First-principles data

* TiRhCu4 (space group F-43m): DFT-HSE06 V/N 12.7 A^3/atom